Calculated properties

Si-terminated RhSi(011) surface (MnP type, axes b < a < c) with adsorbed P atoms, 1.58 nm² cell | r2SCAN+rVV10//rev-vdW-DF2 (remark: not checked against measurements; lies above a mixture of thinner and denser layers in rev-vdW-DF2) | E_form per adsorbate (mean, 5.1 nm⁻², reference states PH3(g), H2(g)) -0.74 eV